Calculated properties

* Cd2Hg2SeS3 [C2]: vdW-DF3-opt2 E_mix (ref. CdHgSe2 and CdHgS2, both I-42d) 2.700 meV atom⁻¹